First-principles data

formula & space group & case & method & remark & compression modulus [GPa] & observed \\
\hline
NbFeBiSrO6 & R3 & - & GGA-PBEsol & doubtful: the cell is unstable against strain in DFT & 106 & - \\
CuPd2Ta & Fmmm & - & MACE-MPA-0 (machine-learned potential) & - & 196 & - \\
ZrTi5Ga2O2 & Amm2 & - & MACE-MPA-0 (machine-learned potential) & - & 160 & - \\
Hf4C3N & Cmmm & - & MACE-MPA-0 (machine-learned potential) & - & 294 & - \\
SnSr2O2S2 & C2/m & - & r²SCAN & - & 66 & - \\
Cu2B2SSe3 & C2 & C2 order with 42% unlike pairs & MACE-MPA-0+D3(BJ) (machine-learned potential) & - & 100 & - \\
TaScMg2O6 & R3 & - & r²SCAN & - & 175 & - \\
Zr2GaSe4 & P2/m & - & MACE-MPA-0 (machine-learned potential) & - & 21 & - \\
GaAuZr & P6_3/mmc & - & GGA-PBEsol & - & 140 & - \\
ZnHg2BeTe4 & P-4m2 & - & GGA-PBEsol & - & 48 & - \\
Ba2Sr2LiZn & Amm2 & - & PET-OMat-S (machine-learned potential) & - & 11 & - \\
InAlB2N4 & I-42m & - & MACE-MPA-0 (machine-learned potential) & - & 225 & - \\
AgMnSrP & P4/nmm & - & PET-OMat-S (machine-learned potential) & - & 55 & - \\
SnAlZnSc & Pmmm & - & LDA & - & 87 & - \\
BaRbAs & P-62m & on the lattice of KBaAs & SevenNet-0 (machine-learned potential) & - & 27 & - \\
AgCa2LiP2 & P-6m2 & - & r²SCAN & - & 61 & - \\
PbCu2BeSe4 & I-42m & - & PET-OMAD-S (machine-learned potential) & - & 61 & - \\
UAsSe & P4/nmm & - & PET-OMat-S (machine-learned potential) & - & 78 & bulk modulus 99 GPa \\
Au2BaSi & P6_3/mmc & - & PET-OMAD-S (machine-learned potential) & - & 59 & - \\
BiGaSeO6 & P312 & on the lattice of BiGaTeO6 & r²SCAN & - & 116 & - \\
PdTi & P4/nmm & on the lattice of TiAg & PET-MAD-S 1.6 (machine-learned potential) & - & 77 & - \\
Rb2TeO4 & I4/mmm & - & SevenNet-0 (machine-learned potential) & - & 41 & - \\
Mn4Rh4CuIr3Si4 & P-43m & - & MACE-MPA-0 (machine-learned potential) & - & 210 & - \\
InPtAu6 & I4/mmm & - & MACE-MPA-0 (machine-learned potential) & - & 133 & - \\